N12-SX predicts that the (100) facet of BaCuSF (barium copper sulfide fluoride) (#129) (16.1 Å thick film) has an ionization potential of 3.78 eV.
vdW-DF-C09 predicts that the (110) facet of CsCl-type caesium hydride (15.8 Å thick film) has an ionization potential of 2.59 eV.